Sb on Pb's site in Pb2ZrTiO6 (space group R3m) (on the 3a site with 9 O neighbours at a mean 2.77 Å) was studied in r2SCAN with HSE06 band edges (remark: such peaks were too low in GaN; this method missed its lab check on levels), where its peak photon energy emitted if electron capture by the +3 charge state is radiative equals 1.00 eV.